Computed values

rev-vdW-DF2 predicts that a neutral S vacancy (next to 2 Mo and 1 W) in NbW2MoS8 in Pmm2 (24-atom cell) has a density of states N(E) averaged over approximately E_F ± 0.4 eV of 0.302 states/eV per atom.